Computed values

| formula | case | functional | remark | result |
|---|---|---|---|---|
| monoclinic ZrO₂(1̄11) hydroxylated to 4.5 bridged OH groups/nm² | surface O atom (bonded to 2 Zr, and to Hf of the adsorbate; 0.3 Å below the adsorbate-free surface's top heavy atom) beside the adsorbed product of the step O-H* + HfCl4 → O-HfCl3* + HCl, adsorbate coverage of 0.75 per nm² | r2SCAN+rVV10 | the product may have lower forms | length of the shortest oxygen–zirconium bond 2.14 Å; length of the longest oxygen–zirconium bond 2.28 Å; d(O–Hf_ads) 2.00 Å |
| HF₂⁻-mediated Y–O bond scission in the Y₂O₃ model cluster Y(OH)F(H₂O)-OY(OH)₂(H₂O) in water | pathway with the entering group first bound to the metal, at 1 M etchant with 3 more explicit waters | PBE0-D3(BJ)/SMD//B3LYP-D4 | this method missed its lab check; the change with temperature is unreliable; rough, as its top isn't a saddle; the metal has fewer neighbors than in many solids, so may react far more easily than its film; the metal may hold too few waters; ωB97M-V's barriers on metals are below measured ones; forms with a further bridge, which can be much lower, were left out | log10 k (Eyring, per bond, k in s⁻¹, 80 °C, 1 M etchant) 7.9 |